| crystal | symmetry | functional | remark | result |
|---|---|---|---|---|
| Ti$_{3}$S$_{4}$Se$_{2}$ | #156 | rev-vdW-DF2 | - | electronic density of states near the Fermi level (within about 0.2 eV) 0.436 states/eV per atom |
| Mg2In2O5 | P63/mmc | HSE06 | - | effective mass of electrons 0.29 mₑ |
| CaMg$_{6}$Pr | #187 | PBEsol | - | net magnetization 0.35 μB/atom |
| NiAl$_{2}$Se$_{4}$ | #12 | SevenNet-l3i5 (machine-learned potential) | not the ground state; without LO-TO splitting | maximum zone-center phonon frequency (no LO-TO splitting) 311 cm^-1 |